First-principles data

We ran r²SCAN on r²SCAN+rVV10 geometries on a surface Pd atom (bonded to 9 Pd, and to C and Ru of the adsorbate; 0.1 Å above the adsorbate-free surface's top heavy atom) beside intact adsorbed Ru(EtCp)2 on clean Pd(111) (θ = 0.95 nm⁻²) (remark: partly dissociated, with a bond stretched by over 18%) and found that its Q<sub>Bader</sub> of Pd (ground state) is 0.01 e and its Bader atomic charge q(Pd) in the core-hole final state, hole charge counted is 0.21 e.

When an O atom (bonded to 2 In and 1 Ga; 3.06 Å from the defect) at interstitial H (charge -1; as a hydroxyl; nearest metals Ga at 2.5 Å, Ga at 2.6 Å, In at 2.6 Å, Ga at 2.8 Å and In at 2.8 Å) in amorphous oxide of In and Ga in the atomic ratio 1:2 is calculated with r2SCAN (remark: not checked against measurements; a learned potential made the glass; metals trap two of the electrons, and in HSE06 such forms are almost never as stable as charge +1; includes a lasting rearrangement of the glass; without the cell's charged background, about 0.2 eV higher per unit of positive charge; with the core hole its sign may differ), the ΔE<sub>B</sub>(O 1s, initial state) with respect to the pristine-film O average is -0.11 eV and the O 1s binding energy shift without final-state effects, relative to the same atom in the absence of the defect is 0.02 eV.

We ran TASK on r²SCAN geometries on Zn<sub>2</sub>SnO<sub>4</sub> (P<sub>4122</sub>) doped with 3.1×10^21 cm^-3 Ti on Zn sites (12.5% substitution) (periodic neutral impurity centers, 6 O in the first coordination shell, pristine r2SCAN lattice vectors, non-SOC calculation) (remark: not checked against measurements; dopant states pin the Fermi level, so the carrier count is an estimate; the valence band edge is ill-defined) and found that its ⟨E⟩ − E<sub>VBM</sub> of the lowest majority-spin Ti d conduction-band level is 3.58 eV, its E<sub>min</sub>(Ti d, majority spin, CB) − E<sub>VBM</sub> is 3.27 eV, its majority-spin lowest Ti d band top in the conduction band, referenced to the valence band maximum is 3.76 eV, its fractional occupation of the lowest-energy majority-spin Ti d level in the CB is 100 % and its localisation on the Ti atom of the lowest majority-spin Ti d band in the conduction band is 83 %.

When the ligand transfer F* + SiBr4 → Br* + SiFBr3, which hands Br to a top Zn atom (originally bonded to 5 F) on ZnF<sub>2</sub>(110) (1.65 nm² supercell) is calculated with HSE06-D3(BJ)//r²SCAN+rVV10 (remark: not checked against measurements), the energy of adsorption before the reaction step (negative if bound) is -0.92 eV, the energy of reaction between the separated reactants and the separated products is -0.91 eV, the reaction energy before product desorption, relative to the separated reactants is -1.33 eV and the product desorption energy is 0.43 eV.

We ran CCSD(T) with measured sublimation enthalpies on the reaction MoO2(acac)2(g) + 3 Si2H6(g) → Mo(s) + 2 CH2CCHCCH(g) + 6 SiO(g) + 12 H2(g) (acac: acetylacetonate) and found that its enthalpy change of the reaction at 298 K is 13.63 eV.

We ran rev-vdW-DF2//r²SCAN+rVV10 on the reaction HCl(g) → Cl(surface) + 1/2 H2(g) on initially clean diamond(100)-(2×1) with symmetric dimers after adsorption of 7.9 Cl atoms per nm² (1.01 nm² supercell) (remark: r2SCAN+rVV10 missed its lab check on metals; r2SCAN+rVV10's magnetism here may be an artefact) and found that its average reaction energy from zero to this coverage is -1.17 eV.

When the protolytic elimination of HCl from RuCl4 + N2H4 to form Ru(NH2NH)Cl3 in the gas phase is calculated with ωB97X-D3(BJ) (remark: a ground state's spin is unsure; spin-contaminated), the ΔS‡ (298 K, 1 bar, singlet path, vs. separated reactants) is -172.6 J/(mol K) and the zero-point energy correction to the activation enthalpy from separated reactants (singlet pathway) is -4.7 kJ/mol.

When the reaction Rh(C2H4)2(acac)(g) + 3/14 CH3OH(g) → Rh(s) + 5/7 Hacac(g) + 17/7 C2H4(g) + 3/14 HCHO(g) + 4/7 CO(g) (Hacac: acetylacetone (enol), acac: acetylacetonate) is calculated with RPBE//rev-vdW-DF2 (remark: this method missed its lab check, putting depositions too far uphill), the reaction energy (electronic) is 0.77 eV, the Δ<sub>r</sub>G at 200 °C, p<sub>i</sub> = 1 bar for every gas is -1.51 eV, the Δ<sub>r</sub>G at 300 °C, p<sub>i</sub> = 1 bar for every gas is -1.94 eV and the Δ<sub>r</sub>G at 400 °C, p<sub>i</sub> = 1 bar for every gas is -2.36 eV.

When an As vacancy near the interface of pseudomorphic Al0.25Ga0.75As on GaAs(001) (9.2 Å into the GaAs from interface 1, at a site bonded to 4 Ga) is calculated with r2SCAN (remark: one site in one model; shallow levels aren't counted; the defect moves or rebonds away from this site), the stable charge state at the VBM of GaAs is 1 e and the stable charge state at the CBM of GaAs is -3 e.

When the reaction WCl<sub>5</sub>(NiPr<sub>2</sub>)(g) + e⁻ → WCl<sub>5</sub>⁻(g) + NiPr<sub>2</sub>(g) is calculated with ωB97M-V//ωB97X-D3(BJ) (remark: not checked against measurements; far from the other functionals), the 0 K thermochemical threshold energy is -1.89 eV.

We ran HSE06 on an N-vacancy center plus extra F in the near-interface region of the Si<sub>3</sub>N<sub>4</sub>/Si(001) structure (0.3 Å from interface 1 on the amorphous Si<sub>3</sub>N<sub>4</sub> side) (remark: one site in one model; a nearby site is lower; a lower state of another sort isn't counted; the defect moves or rebonds away from this site; includes a wider rearrangement of the stack; not checked against measurements) and found that its F binding energy (positive if bound) relative to interstitial F 4.5 Å into amorphous Si<sub>3</sub>N<sub>4</sub>, Fermi level at the VBM of Si is 5.11 eV.

We ran r2SCAN on a Mn_Al substitutional defect at the Σ7 (321)[-111] symmetric tilt GB in NiAl (CsCl type) (A = 0.92 nm² per solute) (remark: not checked against measurements) and found that its ΔW<sub>sep</sub> per solute atom (Rice-Wang), as-cleaved solute site, negative for embrittlement is 0.26 eV, its work of separation with solute minus that without, per area (solute not moved to another surface site after cleavage) is 0.05 J/m2 and its segregation energy at the free surface without solute redistribution after cleavage, zero at a substitutional site in bulk NiAl (negative = segregates) is 0.04 eV.

When the reaction Si-O + H2 → Si-H + H-O of one molecule with one Si-O bond in amorphous Al2SiO5 (at one 1.61 Å bond picked as typical, with the attacked Si bonded to 4 O, and the leaving O to 2 Si at an angle of 144° to the bond) is calculated with PBE0-D3(BJ) on r²SCAN+rVV10 geometries (remark: a learned potential made the glass), the computed Γ-point band gap of the cell before the molecule is introduced is 6.62 eV, the computed reactant-state energy gap of the cell at the Gamma point (molecule alongside) is 6.67 eV, the computed gamma-point energy gap of the simulation cell at the TS geometry is 6.59 eV and the computed band gap E<sub>g</sub> of the simulation cell (Γ point, product) is 6.64 eV.

We ran r²SCAN+rVV10 on Ni_ad on free-standing 1L 2H-WSe<sub>2</sub> at ε<sub>biax</sub> = −2% (remark: not checked against measurements) and found that its formation energy of the neutral defect relative to bulk fcc Ni is 2.36 eV.

When Si–N bond cleavage by H<sub>3</sub>PO<sub>4</sub> together with H<sub>3</sub>O⁺ in the silicon nitride cluster model SiF<sub>3</sub>-NHSiH<sub>3</sub> in aqueous solution (associative mechanism, 3 additional explicit waters, preformed etchant complex at 1 mol/L) is calculated with ωB97M-V/C-PCM//B3LYP-D4 (remark: this method missed its lab check; the change with temperature is unreliable; ωB97M-V's Si-N barriers are far below those from measured etch rates), the log10 k (Eyring, per bond, k in s⁻¹, 80 °C, 1 M preassociated etchant) is 2.0 and the log10 k (Eyring, per bond, k in s⁻¹, 160 °C, 1 M preassociated etchant) is 2.0.

We ran HSE06-D3(BJ)//r²SCAN+rVV10 on the reaction Ba* + 2 F* + Si(CH3)3(OCH3)(g) → Ba vacancy + BaF(OCH3)(g) + SiF(CH3)3(g) at a top Ba atom (originally bonded to 7 F) on BaF<sub>2</sub>(111) (1.48 nm² supercell) (remark: r2SCAN+rVV10 missed its lab check on which materials etch) and found that its overall reaction energy, normalized per atom removed is 6.08 eV.

We ran PBEsol on r²SCAN+rVV10 geometries on a shorted metal-ferroelectric-metal structure of Pca2_1 ZrO<sub>2</sub>(001) with Mo(110) as top and bottom electrodes (8 cation planes thick, bcc Mo strained to fit the film, abrupt single-domain model, polarization counted from cubic fluorite, with 1 O removed for each outermost cation at its top interface, polarized away from the top interface) (remark: not checked against measurements) and found that its top-interface n-type SBH change from its stoichiometric value is -0.19 eV.

We ran B3LYP-D4/C-PCM with no outer waters on [Au(SO<sub>4</sub>)<sub>2</sub>]3- in aqueous media (linear, singlet, ligand bound by 2 sulfuryl O; ligand, in any protonation state: sulfate) and found that its E<sub>ZPE</sub> is 87.1 kJ/mol and its CN of Au is 2.

When the reaction O-SiMeCl2* + NH3 → O-SiMeCl(NH2)* + HCl (co-reactant's ligand exchange; following O-H* + SiMeCl3 → O-SiMeCl2* + HCl; the grafted Si is bonded to one O of the surface) on α-cristobalite SiO<sub>2</sub>(101) surface with 4.9 single silanol groups/nm² (cell area 1.63 nm²) is calculated with transition-state theory on HSE06-D3(BJ)//r²SCAN+rVV10 (remark: r2SCAN+rVV10 missed its lab check on barriers; the products lie above the transition state), the log10 of the rate constant (s⁻¹) for reaction from the adsorbed state at 300 °C is 3.7 and the log10 of the rate constant (s⁻¹) for reaction from the adsorbed state at 400 °C is 4.7.

We ran r²SCAN+rVV10//rev-vdW-DF2 on C<sub>2</sub>H<sub>4</sub> on PtSi(011) (axes b < a < c), Si termination, precovered with 15.8 Si per nm² (supercell area of 1.58 nm²) (remark: the same calculation in rev-vdW-DF2 missed its lab check on clean surfaces; the surface itself rearranges; the layer rearranges into a higher form than its reference, and a lower one may exist; the search may have missed a lower arrangement of the layer) and found that its energy of adsorption (negative = exothermic) is -2.04 eV and its E<sub>ads</sub> − E<sub>ads</sub>(clean surface), positive if weaker is 0.10 eV.

When oxygen vacancy with incorporated selenium near the interface between amorphous Al<sub>2</sub>O<sub>3</sub> and the amorphous InGaZnO<sub>4</sub> beneath it (0.2 Å from interface 1 on the amorphous InGaZnO<sub>4</sub> side) is calculated with HSE06 (remark: one site in one model), the net spin moment of the cell at charge +1 is 1 μ_B, the nearest-neighbor distance of the Se atom, to Ga, charge state +1 is 2.356 Å, the partial charge of the selenium atom from intrinsic atomic orbitals, charge state +1 is -0.13 e and the Hirshfeld spin population of the most spin-polarized atom, Se, charge state +1 is 0.52 μ_B.

We ran r2SCAN on a Ga atom (neighbours O at 1.83, 1.84, 1.89 and 1.92 Å; nearest metal In at 3.09 Å; 4.25 Å from the defect) at an O vacancy with one H 4.1 Å away (charge 0; as H on metal; the missing O was bonded to 1 In and 2 Ga; the metals nearest to the vacant site are In at 1.7 Å, Ga at 2.3 Å, Zn at 2.3 Å, Zn at 3.8 Å and Ga at 3.8 Å) in reduced-density amorphous InGaZnO<sub>4</sub> (ρ = 4.75 g cm⁻³) (remark: a learned potential made the glass; this form is never the stable one in HSE06) and found that its l = 0 component of the spin population in the atom's PAW augmentation sphere is 0.003 electrons, its atomic p spin population (PAW sphere) is 0.003 electrons and its d spin density integrated over the atom's PAW sphere is 0.001 electrons.

When antipolar orthorhombic Hf<sub>0.5</sub>Zr<sub>0.5</sub>O<sub>2</sub> (Pbca) with 3.12% N substitution on the anion sublattice and 1.56% compensating vacancies on the O sublattice (0% biaxial strain relative to the polar phase's (001) plane, lowest-energy orientation for this phase, one Hf<sub>16</sub>Zr<sub>16</sub>O<sub>61</sub>N<sub>2</sub> SQS cell) is calculated with HSE06 on r²SCAN+rVV10 geometries (remark: not checked against measurements), the computed band-gap energy (counting any defect levels) is 4.6 eV.

When the reaction HfCp2(NH)Cl* → HfCp2NCl* + H* on Hf/N-terminated HfN(100) is calculated with optB88-vdW//rev-vdW-DF2 (remark: the same calculation in rev-vdW-DF2 missed its lab check; the barrier may be too low, as DFT didn't follow the whole path; the barrier may be far too high, as the path may not begin at the reactant's lowest pose), the forward activation barrier from the adsorbed reactant is 1.64 eV.